First-principles data

PBEsol predicts that a neutral sulfur interstitial in LaAuS2 [Pc] (32-atom cell, from the pure elements) has an E_form of -0.08 eV.